formula; system; functional; remark; result
monoclinic (P21/c) HfO2 with Gd on 12.5% of the cation sites and Ta on 12.5% of the cation sites; stress-free, one quasi-random Hf24Gd4Ta4O64 cell; r2SCAN+rVV10; -; "effective coordination number of O 3.3; mean bond length of O 2.128 Å"
La-doped tetragonal (P42/nmc) Hf₀.₅Zr₀.₅O₂ with La on 6.25% of cation sites and compensating vacancies on 1.56% of O sites; coherent with the (001) plane of the polar phase at -1% biaxial strain, in its own most stable orientation, one SQS supercell (Hf₁₅Zr₁₅La₂O₆₃); r2SCAN+rVV10; -; "effective coordination number of O 3.3; mean bond length of O 2.143 Å"
Sc-substituted polar orthorhombic Hf₀.₇₅Zr₀.₂₅O₂ with Sc on 6.25% of cation sites and 1.56% of the O sites vacant to compensate it; fully relaxed Hf₂₃Zr₇Sc₂O₆₃ supercell, one special quasi-random structure; r2SCAN+rVV10; -; "effective coordination number of O 3.4; mean bond length of O 2.131 Å"
silicon-doped Hf₀.₅Zr₀.₅O₂, monoclinic P21/c polymorph, 18.8% cation-site doping; fully relaxed Hf₁₃Zr₁₃Si₆O₆₄ supercell, one special quasi-random structure; r2SCAN+rVV10; the monoclinic phase is strongly distorted; "effective coordination number of O 2.6; mean bond length of O 1.978 Å"
germanium-doped Hf₀.₅Zr₀.₅O₂ in the polar Pca2_1 phase, Ge on 18.8% of cation sites; fully relaxed Hf₁₃Zr₁₃Ge₆O₆₄ supercell, one special quasi-random structure; r2SCAN+rVV10; the polar phase is strongly distorted; "effective coordination number of O 2.9; mean bond length of O 2.053 Å"
antipolar Pbca phase of Hf₀.₅Zr₀.₅O₂ with Y substituted on 6.25% of the cation sites and 1.56% of the O sites vacant for charge compensation; coherent with the (111) plane of the polar phase at -1% biaxial strain, in its own most stable orientation, one SQS supercell (Hf₁₅Zr₁₅Y₂O₆₃); r2SCAN+rVV10; -; "effective coordination number of O 3.4; mean bond length of O 2.136 Å"
antipolar o-HfO₂ (Pbca) containing 12.5% Gd and 6.25% Ge on a cation basis plus compensating V_O on 3.12% of the O sublattice; fully relaxed Hf₂₆Gd₄Ge₂O₆₂ supercell, one special quasi-random structure; r2SCAN+rVV10; a more distorted form of the stress-free antipolar phase is lower; "effective coordination number of O 3.1; mean bond length of O 2.105 Å"
polar orthorhombic (Pca21) HfO₂ with Al on 6.25% of the cation sites and Ta on 6.25% of the cation sites; fully relaxed Hf₂₈Al₂Ta₂O₆₄ supercell, one special quasi-random structure; r2SCAN+rVV10; -; "effective coordination number of O 3.3; mean bond length of O 2.106 Å"
polar orthorhombic (Pca21) Hf0.5Zr0.5O2 with Ga on 3.12% of the cation sites and F on 1.56% of the anion sites; stress-free, one quasi-random Zr16Hf15GaO63F cell; r2SCAN+rVV10; -; "effective coordination number of O 3.4; mean bond length of O 2.131 Å; effective coordination number of F 2.8; mean bond length of F 2.187 Å"
gadolinium- and tantalum-codoped HfO₂, space group Pbcn (No. 60), cation-site fractions 6.25% Gd and 6.25% Ta; fully relaxed Hf₂₈Gd₂Ta₂O₆₄ supercell, one special quasi-random structure; r2SCAN+rVV10; -; "effective coordination number of O 2.8; mean bond length of O 2.078 Å"
gadolinium- and tantalum-codoped HfO₂, space group Pbcn (No. 60), cation-site fractions 3.12% Gd and 3.12% Ta; fully relaxed Hf₃₀GdTaO₆₄ supercell, one special quasi-random structure; r2SCAN+rVV10; -; "effective coordination number of O 2.9; mean bond length of O 2.079 Å"
hexagonal wurtzite GaN with a cation-site Zn fraction of 8.33% and an anion-site O fraction of 8.33%; fully relaxed Ga₄₄Zn₄N₄₄O₄ supercell, one special quasi-random structure; r2SCAN+rVV10; -; "effective coordination number of O 3.8; mean bond length of O 1.995 Å"
zinc-blende GaN co-doped with 2.08% Mg on the cation sublattice and 2.08% O on the anion sublattice; fully relaxed Ga₄₇MgN₄₇O supercell, one special quasi-random structure; r2SCAN+rVV10; -; "effective coordination number of O 4.0; mean bond length of O 2.000 Å"
Al-doped tetragonal (P42/nmc) Hf₀.₅Zr₀.₅O₂ with Al on 6.25% of cation sites and compensating vacancies on 1.56% of O sites; coherent with the (001) plane of the polar phase at -3% biaxial strain, in its own most stable orientation, one SQS supercell (Hf₁₅Zr₁₅Al₂O₆₃); r2SCAN+rVV10; the tetragonal cell is distorted, and is tetragonal only on average; "effective coordination number of O 3.1; mean bond length of O 2.089 Å"
antipolar orthorhombic Pbca Hf₀.₅Zr₀.₅O₂ with a cerium cation fraction of 12.5%; fully relaxed Hf₁₄Zr₁₄Ce₄O₆₄ supercell, one special quasi-random structure; r2SCAN+rVV10; -; "effective coordination number of O 3.4; mean bond length of O 2.156 Å"
polar o-phase Hf₀.₅Zr₀.₅O₂ (Pca2_1) doped with La on 6.25% of cation sites, with 1.56% of the O sites vacant for charge compensation and a further 3.12% vacant uncompensated; fully relaxed Hf₁₅Zr₁₅La₂O₆₁ supercell, one special quasi-random structure; r2SCAN+rVV10; -; "effective coordination number of O 3.3; mean bond length of O 2.139 Å"
Sr/W co-substituted ZrO₂ (monoclinic, P21/c) with cation fractions of 3.12% and 3.12%, respectively; fully relaxed Zr₃₀SrWO₆₄ supercell, one special quasi-random structure; r2SCAN+rVV10; -; "effective coordination number of O 3.3; mean bond length of O 2.136 Å"
antipolar orthorhombic (Pbca) Hf0.5Zr0.5O2 with Dy on 12.5% of the cation sites and compensating vacancies on 3.12% of the O sites; stress-free, one quasi-random Hf14Zr14Dy4O62 cell; r2SCAN+rVV10; -; "effective coordination number of O 3.4; mean bond length of O 2.145 Å"
antipolar orthorhombic Pbca Hf₀.₅Zr₀.₅O₂ with a silicon cation fraction of 6.25%; coherent with the (111) plane of the polar phase at +2% biaxial strain, in its own most stable orientation, one SQS supercell (Hf₁₅Zr₁₅Si₂O₆₄); r2SCAN+rVV10; -; "effective coordination number of O 3.1; mean bond length of O 2.098 Å"
P42/nmc-phase Hf₀.₅Zr₀.₅O₂ whose cation sites are 6.25% V and whose anion sites are 3.12% N; fully relaxed Hf₁₅Zr₁₅V₂O₆₂N₂ supercell, one special quasi-random structure; r2SCAN+rVV10; -; "effective coordination number of O 3.1; mean bond length of O 2.112 Å; effective coordination number of N 1.0; mean bond length of N 1.692 Å"
cerium-doped Hf₀.₅Zr₀.₅O₂, monoclinic P21/c polymorph, 6.25% cation-site doping; coherent with the (111) plane of the polar phase at 0% biaxial strain, in its own most stable orientation, one SQS supercell (Hf₁₅Zr₁₅Ce₂O₆₄); r2SCAN+rVV10; the monoclinic phase is strongly distorted; "effective coordination number of O 3.2; mean bond length of O 2.132 Å"
polar orthorhombic (Pca21) ZrO₂ with Al on 3.12% of the cation sites and Ta on 3.12% of the cation sites; fully relaxed Zr₃₀AlTaO₆₄ supercell, one special quasi-random structure; r2SCAN+rVV10; -; "effective coordination number of O 3.3; mean bond length of O 2.131 Å"
monoclinic (P21/c) ZrO2 with In on 6.25% of the cation sites and Ta on 6.25% of the cation sites; stress-free, one quasi-random Zr28In2Ta2O64 cell; r2SCAN+rVV10; -; "effective coordination number of O 3.4; mean bond length of O 2.136 Å"
tetragonal (P42/nmc) ZrO2 with La on 3.12% of the cation sites and Ta on 3.12% of the cation sites; stress-free, one quasi-random Zr30LaTaO64 cell; r2SCAN+rVV10; -; "effective coordination number of O 3.2; mean bond length of O 2.150 Å"
monoclinic (P21/c) ZrO₂ with La on 12.5% and Si on 6.25% of cation sites and compensating vacancies on 3.12% of O sites; fully relaxed Zr₂₆La₄Si₂O₆₂ supercell, one special quasi-random structure; r2SCAN+rVV10; -; "effective coordination number of O 2.9; mean bond length of O 2.084 Å"
Mg-substituted polar orthorhombic Hf₀.₅Zr₀.₅O₂ with Mg on 3.12% of cation sites and 1.56% of the O sites vacant to compensate it; (111) layer biaxially strained by -3%, one Zr₁₆Hf₁₅MgO₆₃ quasirandom cell, no configurational averaging; r2SCAN+rVV10; -; "effective coordination number of O 3.4; mean bond length of O 2.113 Å"
antipolar orthorhombic (Pbca) ZrO2 with Y on 12.5% of the cation sites, Ce on 6.25% of the cation sites and compensating vacancies on 3.12% of the O sites; stress-free, one quasi-random Zr26Y4Ce2O62 cell; r2SCAN+rVV10; the antipolar phase is strongly distorted; "effective coordination number of O 3.4; mean bond length of O 2.167 Å"
antipolar o-HfO₂ (Pbca) with 3.12% of cation sites occupied by Lu and 3.12% by Nb; fully relaxed Hf₃₀LuNbO₆₄ supercell, one special quasi-random structure; r2SCAN+rVV10; -; "effective coordination number of O 3.4; mean bond length of O 2.130 Å"
tetragonal P42/nmc HfO₂ with La and Mo substituting 6.25% and 3.12% of the cations, respectively; fully relaxed Hf₂₉La₂MoO₆₄ supercell, one special quasi-random structure; r2SCAN+rVV10; the tetragonal cell is distorted, and is tetragonal only on average; "effective coordination number of O 3.2; mean bond length of O 2.129 Å"
titanium-doped Hf₀.₅Zr₀.₅O₂ in the polar Pca2_1 phase, Ti on 12.5% of cation sites; fully relaxed Hf₁₄Zr₁₄Ti₄O₆₄ supercell, one special quasi-random structure; r2SCAN+rVV10; -; "effective coordination number of O 3.3; mean bond length of O 2.114 Å"
monoclinic (P21/c) ZrO₂ with La on 6.25% and Ga on 6.25% of cation sites and compensating vacancies on 3.12% of O sites; fully relaxed Zr₂₈La₂Ga₂O₆₂ supercell, one special quasi-random structure; r2SCAN+rVV10; -; "effective coordination number of O 3.3; mean bond length of O 2.133 Å"
Ba-substituted polar orthorhombic Hf₀.₅Zr₀.₅O₂ with Ba on 3.12% of cation sites and 1.56% of the O sites vacant to compensate it; (111) layer biaxially strained by -3%, one Zr₁₆Hf₁₅BaO₆₃ quasirandom cell, no configurational averaging; r2SCAN+rVV10; -; "effective coordination number of O 3.3; mean bond length of O 2.115 Å"